DFT results

formula, symmetry, case, method, result
Cs₂PtCl₄, "P4/mmm, tetragonal", "neutral Vac_Cl center, calculated in a cell of 28 atoms", r2SCAN meta-GGA, mean radial displacement of the defect's first coordination shell (positive outward) 0.068 Å; maximum host-atom displacement Δr_max 0.225 Å
CdAl₄SbAs₃Se, "Pm, monoclinic", -, r2SCAN meta-GGA, directionally averaged hole effective mass (harmonic mean) 0.310 m0; median optical transition energy 4.674 eV
W₂Sn₂Te₃S₅, "P1, triclinic", -, optB88-vdW, E_form -0.31 eV/atom
Ba₂SnSiGe₂, "Pc, monoclinic", -, vdW-DF2, density of states within about 0.4 eV of the Fermi energy 0.160 states/eV per atom
Sr₂Pd₄As₃Sb, "P4̄m2, tetragonal", "neutral Vac_Sr center, 30-atom simulation cell, with respect to the elemental phases", r2SCAN meta-GGA, formation energy E_f 3.89 eV
ZrPtSi, "P6₃mc, hexagonal", -, r2SCAN meta-GGA, density of states within about 0.4 eV of the Fermi energy 0.241 states/eV per atom
MnOF₂(010) surface, "P2₁/c, monoclinic", 9.8 Å thick, DFT (PBEsol), valence band maximum below the vacuum level 5.98 eV
Ti₄CoNi₃Si₄, "Pm, monoclinic", -, DFT-LDA, density of states within about 0.4 eV of the Fermi energy 0.671 states/eV per atom